Within hybrid DFT (HSE06), Mg on Zr's site in monoclinic ZrO2 (P21/c) (charge -2) is found to have a distance from Mg to O (the nearest O) of 2.02 Å, a stretching force constant between Mg and O (the nearest O) of 2.9 eV/Å², a distance from Mg to O (the 2nd nearest O) of 2.10 Å, a stretching force constant between Mg and O (the 2nd nearest O) of 1.1 eV/Å², a distance from Mg to O (the 3rd nearest O) of 2.16 Å and a stretching force constant between Mg and O (the 3rd nearest O) of 0.3 eV/Å². Mg$_\text{Zn}$ in rhombohedral IGZO (R3m, #160) (ordered cell, neutral defect) was studied in DFT (PBEsol), where its distance from Mg to O (the 3 nearest O) equals 2.00 Å, its stretching force constant between Mg and O (the 3 nearest O) equals 5.1 eV/Å², its distance from Mg to O (the 4th nearest O) equals 2.00 Å, its stretching force constant between Mg and O (the 4th nearest O) equals 4.6 eV/Å², its distance from Mg to O (the 5th nearest O) equals 2.35 Å and its stretching force constant between Mg and O (the 5th nearest O) equals -0.9 eV/Å².